Simulation summary

NH-bridged dimer H2N–Si(O)–NH–Si–NH2 subjected to −1% strain; VASP (PBE, half hole); O 1s shift: -1.25 eV; Si 2p shift of the right atom: 1.19 eV
F–Si(O)(O)–O–Si(O)–CH3 dimer under +1% strain; VASP (PBE, half hole); O 1s shift: -0.14 eV; Si 2p shift of the right atom: 1.62 eV
F–Si(CH2)–O–Si–OCH3 dimers at +2% strain; VASP (PBE, initial state); O 1s shift: -0.23 eV; Si 2p shift of the left atom: 0.75 eV; Si 2p shift of the right atom: 0.82 eV
H3CO-Si-O-Si(NH)-CN dimer structure at a strain of +1.5%; Quantum ESPRESSO (PBE, equivalent core); O 1s shift: -0.12 eV; Si 2p shift of the left atom: 1.70 eV; Si 2p shift of the right atom: 1.75 eV